HSE06 on r2SCAN geometries gives an O atom (bonded to 1 In and 3 Zn; 3.82 Å from the defect) at interstitial H (charge -1; as H on metal; nearest metals Ga at 1.6 Å, Zn at 2.4 Å, Zn at 2.4 Å, Zn at 2.8 Å and In at 3.0 Å) in amorphous InGaZnO4 of low density (5.24 g/cm³) (remark: such values missed their lab check; a learned potential made the glass; usually not the lowest form at this charge) a ¹⁷O quadrupole coupling C_Q (eQV_zz/h) of 1.41 MHz.

r2SCAN ΔSCF on r2SCAN+rVV10 geometries gives a W atom (in Cl4W; bonded to 4 Cl, and to O of the surface) of the adsorbed product of the step O-H* + WCl5 → O-WCl4* + HCl on α-cristobalite SiO2(101) with 4.9 single silanols per nm² (coverage 0.61 per nm²) (remark: its lab check passed, but had no case like this; its calibration, in a metal, may not carry over; the product may have lower forms; about the mean of a spin-split line; functionals disagree widely; less sure for a transition metal in a compound) a W 4f7/2 core ionization energy (relative to the vacuum level of the surface with no adsorbate, calibrated using one experimental peak) of 41.54 eV.